Computed values

tetragonal LaRu$_2$SiAs [I4mm, No. 107]
functional: optB88-vdW
D(E) averaged from about 0.4 eV below to about 0.4 eV above E$_F$: 0.443 states/eV per atom

ZrAuGe2 [C2/m], neutral Au interstitial, 32-atom cell
functional: HSEsol
D(E) averaged from about 0.4 eV below to about 0.4 eV above E$_F$: 0.320 states/eV per atom

Ag2CuSnSe4 [I-4]
functional: vdW-DF2
D(E) averaged from about 0.4 eV below to about 0.4 eV above E$_F$: 0.544 states/eV per atom

YMnC2 [P63/mmc]
functional: r2SCAN meta-GGA
D(E) averaged from about 0.4 eV below to about 0.4 eV above E$_F$: 0.339 states/eV per atom
near-E$_F$ spin polarization: 19.97 %
largest on-site spin moment: 2.728 μB

monoclinic CaLaN$_4$ [C2, No. 5], Hf at the Ca position, 1-in-4 replacement
functional: rMS-RPBEl
D(E) averaged from about 0.4 eV below to about 0.4 eV above E$_F$: 0.482 states/eV per atom

monoclinic LaYRh$_2$Ge$_4$ [C2/m, No. 12], neutral Rh vacancy, 32-atom simulation cell
functional: HSE06 hybrid DFT
D(E) averaged from about 0.4 eV below to about 0.4 eV above E$_F$: 0.309 states/eV per atom

orthorhombic Ba$_2$AuSe [Cmcm, No. 63], I at the Se position, 1-in-8 replacement
functional: HSE06 hybrid DFT
D(E) averaged from about 0.4 eV below to about 0.4 eV above E$_F$: 0.557 states/eV per atom

Nb2WMo [P4/mmm], neutral Nb-on-W antisite, 32-atom cell
functional: r2SCAN+SOC
D(E) averaged from about 0.4 eV below to about 0.4 eV above E$_F$: 0.696 states/eV per atom